Task: estimate the LAK on r²SCAN geometries result for a Zn atom (bonded to 4 O; 3.87 Å from the defect) at interstitial H (charge -1; as H on metal; nearest metals Zn at 1.6 Å, Zn at 1.7 Å, Zn at 2.4 Å, Zn at 2.6 Å and Zn at 3.1 Å) in indium zinc oxide (amorphous, 1 In per 5 Zn) (remark: such values missed their lab check; a learned potential made the glass; usually not the lowest form at this charge).
Answer: quadrupole coupling C_Q of ⁶⁷Zn 12.4 MHz

Q: What does r²SCAN with HSE06 band edges give for a substitutional Re impurity at the Zr site (ReZr) in polar orthorhombic zirconium(IV) oxide (remark: spin-orbit coupling matters here, and is left out; less sure for a partly filled d or f shell; the host's gap may be too narrow)?
A: The transition level above valence band (+3/+2) is 1.71 eV, the transition level below conduction band (+3/+2) is 3.79 eV, the transition level above valence band (+2/+1) is 1.99 eV, the transition level below conduction band (+2/+1) is 3.51 eV, the transition level above valence band (+1/0) is 3.11 eV and the transition level below conduction band (+1/0) is 2.39 eV.

Q: What does HSE06-D3(BJ)//r²SCAN+rVV10 give for the reaction GaCl3(g) + H* → GaCl2* + HCl(g) (exchange with a surface group; the two bonds swap partners) at a surface Si atom on H/Si(110) (slab model with a 1.25 nm² lateral cell) (remark: not checked against measurements; other bonds change too)?
A: The reaction energy (from the separated reactants to the separated products) is 0.07 eV, the reaction energy (from the separated reactants to the adsorbed products, before desorption) is -0.18 eV and the desorption energy of the gaseous product is 0.24 eV.

Task: estimate the DD-r²SCAN result for a substitutional Co impurity at the Al site (CoAl) in aluminium arsenide (AlAs) (total magnetic moment 2 μB for q = 0 and 3 μB for q = -1) (remark: such values missed their lab check).
Answer: emission width at 0 K (electron capture at charge 0) 0.15 eV

Task: estimate the hybrid DFT (HSE06) result for a substitutional W impurity at the Si site (WSi) in 4H-carborundum (4H polytype, charge +1, spin 1/2, on the quasi-cubic site of Si, about Cs symmetry, nucleus: Si with 4 C at 1.87 to 1.90 Å, 3.14 Å from the atom with the most spin, mean of 2 alike) (remark: the isotropic part lacks core polarization).
Answer: isotropic ²⁹Si hyperfine coupling a -16.6 MHz and axial ²⁹Si hyperfine coupling b (A∥ = a + 2b) -1.33 MHz

Q: What does RPBE ΔSCF on r²SCAN+rVV10 geometries give for an In atom (in C2H6In; bonded to 2 C, and to 2 Si and 2 Ti of the surface) of reacted InMe3 (split into C2H6In (on Si and Ti) and CH3 (on Si)) on bare TiSi$_{2}$ (001) substrate (C54 phase) (coverage = 0.64/nm2) (remark: its lab check passed, but had no case like this; the thin slab distorts; the surface is metastable, as it has a lower form; its calibration, in a metal, may not carry over; other products may be lower)?
A: The core-level In 3d5/2 binding energy (from the Fermi level, calibrated to one measured line) is 444.13 eV.

Task: estimate the PBEsol ΔSCF on HSE06 geometries result for a Si atom (bonded to 1 H at 1.70 Å and 4 Si at 2.32 to 2.46 Å; bonded to the added H; 7.9 Å into the Si from the interface) at interstitial H (charge -1; 9.0 Å into the Si from the interface) in a stack of SiO$_{2}$-covered Si(001) strained by 1.5% in biaxial compression (remark: atoms' shifts narrowly missed their lab check; one small model of the interface; the frozen core made Si's shifts 12% too large in test molecules).
Answer: core-level Si 2p binding-energy shift (relative to the same atom without the defect) -0.38 eV, initial-state part of the Si 2p shift (relative to the same atom without the defect) -0.38 eV and final-state (screening) part of the Si 2p shift (relative to the same atom without the defect) 0.00 eV

Task: estimate the ωB97M-V//r²SCAN+rVV10 result for AlMe3 adsorbed on β-Si3N4(0001) with 6.0 Cl and 6.0 NH per nm² (coverage 0.67 per nm², intact) (remark: not checked against measurements; at best metastable, as a reacted form is lower in r2SCAN+rVV10).
Answer: adsorption energy (against half a free Al2Me6 molecule) 0.06 eV

Q: What does hybrid DFT (HSE06) give for a regular O atom near the interface of amorphous Al2O3 on amorphous InGa3Zn2O8 (1.9 Å into the amorphous Al2O3 from interface 2, total charge +1, reaction: O-H → H on another O, sought towards the channel's middle) (remark: one path at one site in one model; not checked against measurements)?
A: The forward barrier is 0.54 eV, the reverse barrier is 0.24 eV and the reaction energy (final less initial state) is 0.30 eV.

Q: What does DFT (r2SCAN) give for H in the symmetric tilt Σ3(111)/[1-10] GB of fcc Ir (substitutional at an Ir site 3.5 Å from the GB plane, one solute per 0.77 nm²) (remark: this method missed its lab check; the solute relaxes over 1 Å off that site)?
A: The segregation energy from an interstitial site in bulk Ir (negative if bound) is 0.50 eV.

Task: estimate the DFT (r2SCAN) result for a vacancy–Ti defect pair (VRu–TiRu) in elemental ruthenium (Ru) (ground-state configuration along the migration path) (remark: a rival form or path lies close; the same calculation in PBEsol missed its lab check).
Answer: lowest principal value of the elastic dipole (positive if it expands the crystal) -5.9 eV, middle principal value of the elastic dipole (positive if it expands the crystal) -5.3 eV and highest principal value of the elastic dipole (positive if it expands the crystal) -2.1 eV

Task: estimate the rev-vdW-DF2 result for Ag_4 cluster on α-cristobalite SiO$_{2}$(101) with 4.9 single silanols per nm² (best structure from the search, no reaction with the substrate) (remark: the same calculation in r2SCAN+rVV10 missed its lab check; may include a change of the surface itself).
Answer: energy to detach one atom as an isolated adatom 1.88 eV

Task: estimate the DFT (r2SCAN) result for PtPb$_{3}$Bi (P4$_{2}$/mnm, no. 136) (structure optimized with r2SCAN) (remark: without dispersion, so weakly bound layers or chains may lie too far apart).
Answer: ballistic conductance per area (across the (001) plane) 0.430 ×10¹⁵ S/m², ballistic conductance per area (across the (100) plane) 0.284 ×10¹⁵ S/m², ballistic conductance per area (across the (110) plane) 0.279 ×10¹⁵ S/m², ballistic conductance per area (across the (101) plane) 0.420 ×10¹⁵ S/m² and ballistic conductance per area (across the (111) plane) 0.408 ×10¹⁵ S/m²

Q: What does HSE06 on r²SCAN geometries give for an O atom (bonded to 3 In and 1 Ga; 2.72 Å from the defect) at an O vacancy (charge 0; the missing O was bonded to 1 In and 2 Ga; nearest metals Ga at 1.6 Å, Ga at 1.6 Å, In at 2.1 Å, Zn at 3.2 Å and In at 3.2 Å) in amorphous In-Ga-Zn oxide (In:Ga:Zn = 2:1:1) (remark: such values missed their lab check; a learned potential made the glass)?
A: The quadrupole coupling C_Q of ¹⁷O is -2.61 MHz.

Q: What does PBEsol on r²SCAN+rVV10 geometries give for a shorted capacitor of polar (Pca21) Hf0.5Zr0.5O2 (001) between C-ended TiC(111) electrodes (8 cation planes thick, ordered alloy, rock-salt TiC strained to fit the film, single domain, polarization counted from cubic fluorite) (remark: not checked against measurements; an electrode reconstructed; an interface reacted)?
A: The out-of-plane electric field in the film (negative if it opposes the polarization) is 1.2 MV/cm.

Task: estimate the LAK result for Hf$_{2}$NiP (P2$_{1}$/m, no. 11) (r2SCAN-optimized geometry with lattice parameters b < a < c).
Answer: mean Fermi velocity 4.21 ×10⁵ m/s

Task: estimate the scalar-relativistic ωB97M-V result for an isolated Ne⁰–Ga⁰ atom pair (zero of energy at infinitely separated atoms, lowest electronic state obtained) (remark: not checked against measurements).
Answer: interaction energy (0.45 Å apart) 843.0 eV, interaction energy (0.5 Å apart) 619.0 eV, interaction energy (0.6 Å apart) 355.4 eV, interaction energy (0.7 Å apart) 218.3 eV, interaction energy (0.8 Å apart) 134.9 eV and interaction energy (0.9 Å apart) 81.38 eV

Task: estimate the rev-vdW-DF2 with HSE06 band edges result for a substitutional Na impurity at the Zr site (NaZr) in antiferroelectric lead(II) zirconate (atoms exchanged with reservoirs of the pure elements) (remark: not checked against measurements).
Answer: formation energy with Fermi level in mid gap 6.09 eV and most stable charge with Fermi level in mid gap -3 e

Task: estimate the DFT (r2SCAN) result for cobalt disilicide (CoSi$_{2}$) (Fm-3m, no. 225) (fluorite-type structure, in uniaxial strain normal to (111), lateral lattice held).
Answer: volume change (at 12% tensile strain) 12.0 %, volume change (at 15% tensile strain) 15.0 %, volume change (at 18% tensile strain) 18.0 %, volume change (at 21% tensile strain) 21.0 % and volume change (at 24% tensile strain) 24.0 %

Q: What does DFT (LDA) give for calcium- and silicon-codoped wurtzite AlN, with 8.33% and 8.33% of cation sites occupied, respectively (film orientation (0001), +2% biaxial strain, Al$_{40}$Ca$_{4}$Si$_{4}$N$_{48}$ simulation cell, one quasi-random structure) (remark: the same calculation in HSE06 missed its lab check)?
A: The calculated band gap (counting any defect levels) is 3.02 eV.

Q: What does RPBE//r²SCAN+rVV10 give for the etch step *AuCl2 + *Cl → AuCl3(g) (the Au is an adatom, and takes Cl from the terrace) on Au(111) whose terrace holds 5.2 Cl atoms per nm² (periodic surface cell, 1.16 nm² in area) (remark: not checked against measurements)?
A: The reaction energy (to the separated products) is 1.13 eV, the reaction energy (to the adsorbed products, before desorption) is 0.20 eV and the desorption energy of the gaseous product is 0.93 eV.

Task: estimate the RPBE//rev-vdW-DF2 result for the decomposition of chemisorbed or physisorbed Ti(NH$_{3}$)Cl$_{3}$ to surface-bound Ti(NH$_{2}$)Cl$_{3}$ and H on N/Ti-terminated TiN(100).
Answer: activation barrier from the adsorbed reactant 0.61 eV

Q: What does rev-vdW-DF2 give for the reaction Si(CH3)(OC(CH3)(CHC(CH3)(O)))* → SiOC(CH3)(CHC(CH3)(O))* + CH3* on Cu(111) (remark: this method missed its lab check)?
A: The activation barrier from the adsorbed reactant is 1.47 eV.

Q: What does scalar-relativistic r²SCAN give for an isolated Mn⁰–Y⁰ atom pair (lowest-energy electronic solution found)?
A: The energy of the next electron configuration found above the lowest (0.7 Å apart) is 0.30 eV, the energy of the next electron configuration found above the lowest (1.3 Å apart) is 0.87 eV, the energy of the next electron configuration found above the lowest (1.4 Å apart) is 0.19 eV, the energy of the next electron configuration found above the lowest (1.5 Å apart) is 0.37 eV, the energy of the next electron configuration found above the lowest (1.6 Å apart) is 0.87 eV and the energy of the next electron configuration found above the lowest (1.8 Å apart) is 0.07 eV.

Q: What does r²SCAN + T-matrix and Boltzmann transport give for a substitutional B impurity at the As site (BAs) in gallium monoarsenide (GaAs) (-2 charge state, 1 × 10²⁰ defects per cm³, excluding phonon scattering by free carriers) (remark: this method missed its lab check on dopants that give free carriers)?
A: The mean phonon-defect scattering rate from the mass change alone (0.5 THz) is 0.0089 ns⁻¹, the mean phonon-defect scattering rate from the mass change alone (1 THz) is 0.15 ns⁻¹, the mean phonon-defect scattering rate from the mass change alone (1.5 THz) is 0.87 ns⁻¹, the mean phonon-defect scattering rate from the mass change alone (2 THz) is 4.4 ns⁻¹, the mean phonon-defect scattering rate from the mass change alone (3 THz) is 22 ns⁻¹ and the mean phonon-defect scattering rate from the mass change alone (4 THz) is 7.8 ns⁻¹.

Q: What does r²SCAN+rVV10 give for polar o-phase (Pca21) HfO$_{2}$ containing uncompensated O vacancies at a site concentration of 1.56% (uniform switching with interconversion of polar and spacer layers, Hf$_{32}$O$_{63}$ supercell, no external stress) (remark: this method missed its lab check; another path to the same state is lower; real films switch at far lower fields)?
A: The intrinsic coercive field from the path's steepest slope (forward) is 18.2 MV/cm and the intrinsic coercive field from the path's steepest slope (backward) is 17.6 MV/cm.

Q: What does ωB97X-D3(BJ) give for gaseous La(CF3)2⁺ (singlet, rearranged, cation of: bis(trifluoromethyl)lanthanum)?
A: The Hirshfeld charge on the La atom is 1.12 e.

Q: What does rev-vdW-DF2 give for Al(CH$_{3}$)$_{2}$Cl$_{2}$ on Al-terminated θ-CuAl$_{2}$(001) (remark: some starts fell apart, so it may be short-lived)?
A: The net Bader charge on the adsorbate is -1.18 e, the work function change on adsorption (one adsorbate per 1.46 nm²) is 0.37 eV and the highest harmonic wavenumber of the adsorbate is 3026 cm-1.

Task: estimate the r²SCAN-D4/SMD//B3LYP-D4 result for the breaking of the Si-O bond in a cluster model of SiO$_{2}$, Si(OH)$_{3}$-OSiF$_{3}$, on reaction with OH⁻ in the aqueous phase (associative attack at 1 molar etchant, with 3 more water molecules included explicitly) (remark: this method missed its lab check).
Answer: Gibbs energy barrier at 25 °C (largest rise from the reactants or any minimum reached first) 50.9 kJ/mol and log10 of the Eyring rate per bond in s⁻¹ (25 °C, 1 mol/L of etchant) 3.9

Task: estimate the ωB97X-D3(BJ) result for gaseous GaCl3(C2H4)⁺ (doublet, in loosely held pieces, cation of: trichloro(ethylene)gallium) (remark: DFT may falsely share the charge between the ion's pieces).
Answer: shortest Ga-Cl distance 2.066 Å and shortest Ga-C distance 3.645 Å

Task: estimate the harmonic transition-state theory on RPBE//rev-vdW-DF2 result for the reaction Al(CH3)3* → Al(CH3)2* + CH3* on Al/Ni-terminated NiAl(110) precovered with 8.5 CO per nm² (slab area 0.94 × 10⁻¹⁴ cm² per cell) (remark: the barrier may be far too high, as the top wasn't joined to the reactant; any barrier to entering the layer is left out; no saddle, as the path falls straight to the products).
Answer: log10 of the reaction probability per collision from the gas (300 °C, if the layer doesn't block it) -20.5

Q: What does DFT (r2SCAN) give for Mn diffusion along the coincidence interface of Cu(111) with β-Si3N4(0001) (matched at 9:1 surface cells, rotated by 0°, Si3N4 strained by -0.3% and -0.3%) (remark: this method missed its lab check; an idealized interface)?
A: The segregation energy from its most stable site in bulk Cu (negative if bound) is -0.42 eV.